DFT results

formula & case & functional & remark & activation barrier from the adsorbed reactant [eV] & energy of the transition state relative to the gas-phase reactant [eV] & energy of the transition state less that on the clean surface, both relative to the gas [eV] \\
\hline
dissociation step Rh(CH$_{2}$CHCH$_{2}$)(CO)$_{2}$(ad) → Rh(CO)$_{2}$(ad) + CH$_{2}$CHCH$_{2}$(ad) on Rh(111) precovered with 2.0 × 10¹⁴ CH$_{2}$CHCH$_{2}$/cm² & supercell area of 1.01 nm² & rev-vdW-DF2 & this method missed its lab check on clean surfaces' barriers; the layer rearranges into a higher form than its reference, and a lower one may exist; DFT didn't follow the whole path & 1.01 & -2.19 & 0.54 \\